Computed values

TiSn2S6 in R-3, sheet, 2 layers | HSE06+D3 (remark: doubtful: the cells may differ in a second way, such as a distortion that only some of them made, so their differences needn't come from the stated change) | calculated energy gap: 1.43 eV
TaZr2SiC4 in #156 | HSE06 | calculated energy gap: 0.00 eV
BaPd2Sn2 in P4/nmm, (100) surface, 9.5 Å film | HISS+SOC | calculated energy gap: 0.00 eV
Sc6MnAs2 in P-62m, (10-10) surface, 18.7 Å film | r²SCAN+rVV10 | calculated energy gap: 0.00 eV
Ga4Sr3(0 1 0) surface in #71, thickness t = 9.4 Å | PBEsol | calculated energy gap: 0.00 eV
Heusler AlCo2Ta(1 1 0) surface, thickness t = 4.2 Å | HISS (remark: doubtful) | calculated energy gap: 0.35 eV
Al4GaInP6 in #1 | sX-LDA | calculated energy gap: 1.90 eV
In5P3Sb2 in #44 | PBEsol+D3(BJ) | calculated energy gap: 0.00 eV
AgYCa2(1 1 0) surface in #99, thickness t = 10.3 Å | optB88-vdW | calculated energy gap: 0.00 eV
BaLaFeO4 in I4mm | HSE06 (remark: doubtful) | calculated energy gap: 0.99 eV
In4Se3S in Pm | r²SCAN+D3(BJ) | calculated energy gap: 0.92 eV
Sc2Si3 in #43 | HSE06 | calculated energy gap: 0.00 eV
BaCuBi in P-6m2, (11-20) surface, 11.6 Å film | HISS | calculated energy gap: 0.65 eV
Ni2Co6PtIr in #6 | HSEsol | calculated energy gap: 0.00 eV
CoIn5 in I4/mcm | MS-B86bl | calculated energy gap: 0.00 eV
RhCs4O4(1 0 0) surface in #87, thickness t = 12.9 Å | HSE06 (remark: not the ground state) | calculated energy gap: 1.85 eV
Cr2Mg2O7(1 1 0) surface in #12, thickness t = 14.8 Å | HSE06 | calculated energy gap: 1.11 eV
Al2Cr(0 0 1) surface in #141, thickness t = 11.5 Å | PBEsol | calculated energy gap: 0.00 eV
AgLa3Mg2(1 1 0) surface in #123, thickness t = 11.0 Å | HSE06 | calculated energy gap: 0.00 eV
Ca2SiO4(0 0 1) surface in #15, thickness t = 5.9 Å | HSE06 | calculated energy gap: 5.34 eV
CoTa4P(1 0 1) surface in #124, thickness t = 5.7 Å | HSEsol | calculated energy gap: 0.00 eV
Mo2ZrSiC4(11-20) surface in #156, thickness t = 3.4 Å | r2SCAN | calculated energy gap: 0.00 eV
Sc5AlN6 in Cmmm | HSE06 | calculated energy gap: 1.17 eV
Sr4SSe3 in #65 | HSE06 | calculated energy gap: 3.14 eV